Calculated properties

| Compound | Space group | Case | Theory | Remark | Result |
|---|---|---|---|---|---|
| hydroxylated (0001) surface of hexagonal La2O3 with 10.0 OH groups per nm² | - | surface O atom (bonded to H and 2 La, and to Hf of the adsorbate; 0.2 Å above the adsorbate-free surface's top heavy atom) beside the adsorbed product of the step O-Hf(NEtMe)3* + H2O → O-Hf(NEtMe)2(OH)* + HNEtMe (earlier: Hf(NEtMe)4 binds at O-H and loses NEtMe as HNEtMe), coverage 0.83 per nm² | r2SCAN ΔSCF on r2SCAN+rVV10 geometries | its lab check passed, but had no case like this; one of several forms of this termination; the surface is metastable, as it has a lower form; the substrate's O line converged slowly; the product may have lower forms; a little less sure, as it converged slowly | XPS chemical shift of O 1s from the substrate component 3.02 eV; final-state (screening) contribution to the O 1s binding energy shift from the substrate line 1.33 eV |
| monoclinic HfO2 | - | Lu_{Hf}–Cu_{i} complex, charge +1, spin 1/2, about C1 symmetry, nucleus: Lu with 7 O at 2.14 to 2.32 Å, part of the defect, 2.99 Å from the atom with the most spin | r2SCAN on HSE06 geometries | the isotropic part lacks core polarization | isotropic ¹⁷⁵Lu hyperfine coupling a -9.34 MHz; anisotropic ¹⁷⁵Lu hyperfine constant b (A∥ = a + 2b) 0.42 MHz |
| cubic Nb | No. 229 | B_{i} center, most stable site, B next to 6 Nb | r²SCAN | - | ħω_min of the three B normal modes (frozen host) 64 meV; B vibrational energy ħω (middle of three modes, frozen host lattice) 64 meV; highest of the three localised-mode energies of boron (frozen host) 92 meV |
| the aqueous cleavage of the Si-O bond of Si(OSiH3)2F-OSiH3 (a cluster model of SiO2) by water (helped by H3PO4) | - | 3 further explicit waters, etchant at 1 mol/L, associative path | B3LYP-D4/C-PCM | this method missed its lab check | Gibbs free energy rise ΔG (25 °C, between the two barrier-defining points of ωB97M-V) 58.8 kJ/mol |
| Be substituted at the W position in non-crystalline W36Si14N50 | - | mean over sites | RPBE on r2SCAN geometries | not checked against measurements; a learned potential made the glass; some hops differ from the host atom's; sites were chosen for an easy hop of the host's atom | binding energy to a neighboring W vacancy (positive = attractive) 0.40 eV |
| F diffusion along the coincidence interface of Rh(111) with N-terminated wurtzite AlN(000-1) | - | matched at 4:3 surface cells, rotated by 30°, AlN strained by -0.1% and -0.1% | r²SCAN | this method missed its lab check; an idealized interface | E_segr vs the solute in its ground-state site in bulk Rh (<0 = bound) -2.02 eV |
| otherwise H-saturated Si(110) surface | - | band of the Si-Cl stretch of Cl bonded to Si (mixed with the motion of the slab's own bonds; one mode per cell) at the reacting site after the step GaCl3(g) → GaCl2* + Cl* (at two bonded surface atoms (bare Si and bare Si)), 1.3 nm² cell | rev-vdW-DF2 | the product may have lower forms | wave number (harmonic) 492 cm-1 |
| amorphous indium gallium oxide with an atomic In:Ga ratio of 3:1 | - | O atom (neighbours In at 2.13 Å (which has 5 O), In at 2.17 Å (6 O), In at 2.33 Å (4 O), In at 2.33 Å (6 O); 2.11 Å from the defect) at an O vacancy holding one H (charge -1; as H on metal; the missing O was bonded to 3 In and 1 Ga; nearest metals In at 1.9 Å, In at 2.0 Å, Ga at 2.1 Å, In at 2.7 Å and Ga at 3.7 Å) | r2SCAN ΔSCF | not checked against measurements; a learned potential made the glass; it may ionize in a larger cell; metals trap two of the electrons, and in HSE06 such forms are almost never as stable as charge +1; without the cell's charged background, about 0.2 eV higher per unit of positive charge | E_B(O 1s) − ⟨E_B(O 1s, defect-free film)⟩ -0.25 eV |
| Si-N bond breaking by H2O (H3PO4-assisted, aqueous, Si3N4 cluster model Si(NH2)F2-N(SiH3)2) | - | 3 further explicit waters, etchant at 1 mol/L, associative path | r2SCAN-D4/SMD//B3LYP-D4 | this method missed its lab check; probably overstates the barrier, as another protonated group would leave first; another of the molecules may react from a side branch more easily; ωB97M-V's Si-N barriers are far below those from measured etch rates | Gibbs free energy barrier at 25 °C (largest rise from the reactants or any preceding minimum) 35.2 kJ/mol; log10 of the per-bond transition state theory rate in s⁻¹ at 25 °C in 1 M etchant 6.6 |
| Bi on Ru's site in amorphous Ru72B28 | - | mean over sites | PBEsol on r2SCAN geometries | the same calculation in r2SCAN missed its lab check; a learned potential made the glass; other atoms move most in some hops; some hops end in hardly any well; some hops differ from the host atom's; only 1 site gave a value; sites were chosen for an easy hop of the host's atom | excess activation energy of vacancy-mediated hopping over Ru's own (hop barrier difference less vacancy binding) -2.18 eV |
| amorphous InGaZnO_x (In/Ga/Zn molar ratio 5/1/6) | - | O atom (of a hydroxyl; neighbours Zn at 2.02 Å (which has 4 O), Zn at 2.04 Å (5 O), In at 2.42 Å (5 O); H at 0.981 Å; 0.98 Å from the defect) at interstitial H (charge -1; as a hydroxyl; nearest metals Zn at 2.3 Å, Zn at 2.6 Å, In at 2.7 Å, In at 2.9 Å and In at 2.9 Å) | r²SCAN | not checked against measurements; a learned potential made the glass; it may ionize in a larger cell; metals trap two of the electrons, and in HSE06 such forms are almost never as stable as charge +1; includes a lasting rearrangement of the glass; without the cell's charged background, about 0.2 eV higher per unit of positive charge; with the core hole its sign may differ | O 1s binding energy shift in the initial-state approximation, relative to the O mean in the pristine film 0.40 eV; ΔE_B(O 1s, initial state) with respect to the same site in the defect-free cell 1.05 eV |
| monoclinic ZrO2 | No. 14 | Cl_{O}–Ta_{Zr} complex, in its lowest form at each charge | r²SCAN | not checked against measurements | transition level ε(+/0) measured from the VBM 3.76 eV; d(E_T − E_V)/dp, +1/0 level 15 meV/GPa; pressure derivative of the (+1/0) level depth below the conduction-band minimum -14 meV/GPa |
| orthorhombic Si2N2O | No. 36 | Ag_{i} center, in the lowest form on its migration path | HSE06 | not checked against measurements | relaxation volume ΔV_rel of the 0 charge state 9.9 Å^3 |
| amorphous InGaZnO_x (In/Ga/Zn molar ratio 10/1/1) | - | O atom (of a hydroxyl; neighbours Zn at 1.93 Å (which has 5 O), In at 2.08 Å (6 O); H at 0.996 Å; 1.0 Å from the defect) at interstitial H (charge +1; as a hydroxyl; nearest metals In at 2.6 Å, In at 2.6 Å, Zn at 2.7 Å, In at 2.8 Å and In at 3.3 Å), 1 eV broadening, energy scale calibrated to ZnO's measured peak | r2SCAN with half a core hole | such values missed their lab check; a learned potential made the glass | O K-edge onset energy (σ = 0.25 Mb) 532.94 eV; spectral centroid E_c of the oxygen K-edge absorption in the range 528 to 548 eV 540.45 eV; location of the 1st of 3 maxima in the O K-edge absorption cross-section 535.8 eV; photon energy of O K-edge absorption peak 2 of 3 542.1 eV; energy of the 3rd of 3 peaks in the O K-edge XAS spectrum 543.7 eV |
| alpha-quartz SiO2 | P3221 | S on O's site next to a vacancy of Si, charge -1, spin 1/2, about C1 symmetry, nucleus: Si with 4 O at 1.58 to 1.65 Å, 3.23 Å from the atom with the most spin | DD-PBE0 on HSE06 geometries | this charge is never the stable one | Voronoi atomic spin population ρ 0.008 electrons |
| reaction of adsorbed RhCl(CO)2 with adsorbed hydrogen to form adsorbed Rh(CO)2 and adsorbed HCl on Al/Rh-terminated RhAl(110) carrying 11.9 preadsorbed H atoms per nm² | - | 1.01 nm² cell | r2SCAN+rVV10//rev-vdW-DF2 | the same calculation in rev-vdW-DF2 missed its lab check on clean surfaces' barriers | activation energy relative to the separately adsorbed reactants 1.39 eV |
| gas-phase dissociative electron attachment e⁻ + MgCl(NEt2) → MgCl + NEt2⁻ | - | - | CCSD(T)//ωB97X-D3(BJ) | not checked against measurements | thermodynamic threshold energy at 0 K 2.39 eV |
| reactant complex of the gas-phase ligand exchange NbBr5 + Al(N(CH3)2)3 → Nb(N(CH3)2)Br4 + Al(N(CH3)2)2Br | - | singlet | r2SCAN-D4//ωB97X-D3(BJ) | not checked against measurements | enthalpy relative to the separated reactants at 298 K -47.8 kJ/mol |
| cubic BN | No. 216 | Si_{B}–H_{i} complex, charge +1, spin 1/2, about C3v symmetry, nucleus: N with 4 B at 1.57 Å, 3.16 Å from the atom with the most spin, mean of 3 alike | HSE06 | this charge is never the stable one | isotropic hyperfine parameter A_iso of ¹⁴N 4.53 MHz; axial part b of the ¹⁴N hyperfine interaction (A∥ = a_iso + 2b) 0.18 MHz; C_Q(¹⁴N) 0.24 MHz; η_Q 0.38; Voronoi atomic spin population ρ 0.002 electrons; spin-up minus spin-down s occupation in the atom's PAW sphere 0.001 electrons |
| gas-phase dissociative ionization e⁻ + Si(NMe2)2(OMe) → Si(NMe2)(OMe) + NMe2⁺ (rearranged) + 2 e⁻ | - | - | B2GP-PLYP-D3(BJ)//ωB97X-D3(BJ) | not checked against measurements | thermodynamic threshold energy at 0 K 7.63 eV |
| clean GaN(10-10) surface | - | ordered monolayer of the thiol C11H25NS (R-SH → RS* + H*, R = 11-aminoundecyl, H* on a surface anion), 4.06 molecules per nm², 2 per cell | BEEF-vdW on rev-vdW-DF2 geometries | this kind of calculation missed its lab check; such changes were mostly too negative | WF shift vs. uncoated substrate (flat-band vacuum-level step) -0.89 eV |
| the transition state in the aqueous oxidation of the Ge-Ge bond of GeH2(OH)-GeH3 (a cluster model of germanium) by H2O2 with F⁻ | - | 3 further explicit waters, etchant at 1 mol/L, its parts already together, one-step oxidation; at this point: 2 Ge-O bonds form, Ge-Ge breaks, O-O breaks and H transfer | ωB97M-V/SMD//B3LYP-D4 | - | Wiberg bond index of the Ge–Ge bond to the leaving group 0.66; net atomic charge of the germanium centre from intrinsic atomic orbitals 0.86 e; IAO-derived partial atomic charge on the Ge being displaced 0.15 e; bond order (Wiberg) of the nascent Ge–O bond 0.56 |
| amorphous InGaZnO_x (In/Ga/Zn molar ratio 2/1/2) | - | In atom (bonded to 4 O; 3.48 Å from the defect) at interstitial H (charge -1; as H on metal; nearest metals Zn at 1.6 Å, Ga at 2.9 Å, In at 3.0 Å, Zn at 3.0 Å and In at 3.5 Å) | LAK on r2SCAN geometries | such values missed their lab check, which had only other elements; a learned potential made the glass; usually not the lowest form at this charge | ¹¹⁵In quadrupolar coupling constant C_Q 258 MHz |
| amorphous In-Ga oxide (In:Ga = 1:2) | - | Ga atom (bonded to 4 O; 3.62 Å from the defect) at interstitial H (charge +1; as a hydroxyl; nearest metals Ga at 2.4 Å, Ga at 2.5 Å, In at 3.0 Å, Ga at 3.2 Å and Ga at 3.3 Å) | r²SCAN | such values missed their lab check; a learned potential made the glass; includes a lasting rearrangement of the glass | NQCC C_Q for Ga-71 16.0 MHz; asymmetry parameter η of the electric field gradient tensor 0.66 |